Simulation summary

Within DFT-PBEsol, orthorhombic CdFr2Sb2Zn (space group Amm2, #38) is found to have an a of 12.05 Å, a unit-cell parameter b of 4.716 Å, a lattice parameter c of 8.122 Å, a calculated density of 6.242 g/cm3, a nearest-neighbor distance averaged over all atoms of 3.147 Å and an average nearest-neighbor distance around Sb (CN = 3) of 2.715 Å. A hafnium dopant on an yttrium site (HfY) in orthorhombic IrSiY (space group Pnma, #62) (12.5% Hf) was studied in DFT-r2SCAN, where its a equals 6.799 Å, its unit-cell parameter b equals 4.187 Å, its lattice parameter c equals 7.433 Å, its doped-site bond distance d_avg, averaged over the 16 nearest neighbours equals 3.137 Å and its change in average atomic volume equals -1.538 %. Within DFT-r2SCAN, monoclinic In2Ti5 (space group C2/m, #12) is found to have an a of 9.831 Å, a unit-cell parameter b of 3.899 Å and a lattice parameter c of 6.678 Å. Li substituting for Mg (site 2 of 3) in Mg5RhCu4 (space group P4/mmm) (1 in 20) was studied in DFT-r2SCAN, where its a equals 3.130 Å, its lattice parameter c equals 15.28 Å, its doped-site bond distance d_avg, averaged over the 8 nearest neighbours equals 2.603 Å and its change in average atomic volume equals -0.791 %.